Sb2Po3 in C2/m was studied in r2SCAN+D4, where its calculated density equals 8.18 g/cc, its signed distance to the hull of all other phases (positive above) equals -6 meV atom⁻¹ and its density of states at the Fermi level equals 0.01 per eV per atom.
Al4 Cu1 F30 In5 in P-1, #2 was studied in r2SCAN+rVV10, where its calculated density equals 4.56 g/cc, its signed distance to the hull of all other phases (positive above) equals 5 meV atom⁻¹ and its crystal binding energy relative to isolated atoms equals 4.62 eV atom⁻¹.
Al2 Ru2 Zn1 in I4mm, #107 was studied in r2SCAN, where its calculated density equals 7.94 g/cc, its signed distance to the hull of all other phases (positive above) equals 109 meV atom⁻¹, its crystal binding energy relative to isolated atoms equals 4.74 eV atom⁻¹ and its density of states at the Fermi level equals 0.51 per eV per atom.
Al2 Ir4 Nb3 Sb3 in P-43m, #215 was studied in r2SCAN+rVV10, where its calculated density equals 10.63 g/cc, its signed distance to the hull of all other phases (positive above) equals 16 meV atom⁻¹ and its crystal binding energy relative to isolated atoms equals 6.23 eV atom⁻¹.
Within r2SCAN+rVV10, Sn3Ge20 in Pm-3n is found to have a calculated density of 4.77 g/cc, a signed distance to the hull of all other phases (positive above) of 79 meV atom⁻¹ and a crystal binding energy relative to isolated atoms of 3.90 eV atom⁻¹.
Within r2SCAN+U+rVV10, CoHPO3·H2O in Pnma, #62 is found to have a calculated density of 3.05 g/cc and a signed distance to the hull of all other phases (positive above) of 29 meV atom⁻¹.
Within r2SCAN, cubic perovskite CsHgF3 in Pm-3m is found to have a calculated density of 6.72 g/cc, a signed distance to the hull of all other phases (positive above) of -15 meV atom⁻¹ and a crystal binding energy relative to isolated atoms of 2.96 eV atom⁻¹.
TaSe2S in P21/m was studied in r2SCAN, where its calculated density equals 7.36 g/cc, its signed distance to the hull of all other phases (positive above) equals 44 meV atom⁻¹, its crystal binding energy relative to isolated atoms equals 4.75 eV atom⁻¹ and its density of states at the Fermi level equals 0.27 per eV per atom.
Within r2SCAN, NbNiSn in F-43m is found to have a calculated density of 8.42 g/cc, a signed distance to the hull of all other phases (positive above) of 97 meV atom⁻¹, a crystal binding energy relative to isolated atoms of 4.97 eV atom⁻¹ and a density of states at the Fermi level of 1.12 per eV per atom.
Within r2SCAN, Cu1 In1 Pb2 in P4/nmm, #129 is found to have a calculated density of 9.85 g/cc, a signed distance to the hull of all other phases (positive above) of 95 meV atom⁻¹, a crystal binding energy relative to isolated atoms of 2.92 eV atom⁻¹ and a density of states at the Fermi level of 0.44 per eV per atom.
Ag1 F7 Hf1 in P21, #4 was studied in r2SCAN+rVV10, where its calculated density equals 6.02 g/cc, its signed distance to the hull of all other phases (positive above) equals 67 meV atom⁻¹ and its crystal binding energy relative to isolated atoms equals 4.53 eV atom⁻¹.
Within r2SCAN+rVV10, La3 Li1 Sn1 Te3 in Cc, #9 is found to have a calculated density of 6.47 g/cc, a signed distance to the hull of all other phases (positive above) of 108 meV atom⁻¹ and a crystal binding energy relative to isolated atoms of 4.60 eV atom⁻¹.